amorphous Si3N4 with surface densities of 4.3 NH2 and 4.3 NH per nm², HfCl4 adsorbed on a full inhibitor layer of (3-aminopropyl)triethoxysilane (bound by APTES → SiC9H22NO3* + H*; 1.7 per nm²), A = 1.16 nm² per cell / r2SCAN+rVV10 (remark: one patch of a glass that a learned potential made; the reference layer relaxed to a lower form; the slab has a lower form) / shortest Cl–H distance between the molecule and the surface (Cl in the molecule, H in the surface) 2.27 Å / shortest Hf–N distance between the molecule and the surface (Hf in the molecule, N in the surface) 2.34 Å / height of the precursor's Hf relative to the undisturbed layer's topmost non-H atom -4.8 Å / net Bader charge of the adsorbed molecule -0.15 e